Calculated properties

formula, symmetry, system, method, remark, result
Co3GeAl2, P4/mmm, -, LDA, -, volume 11.0 Å³ per atom
Heusler HfPd2Sn, Fm-3m, +0.8% biaxial strain in the (001) plane, SevenNet-l3i5 (machine-learned potential), without LO-TO splitting, top optical phonon 149 cm⁻¹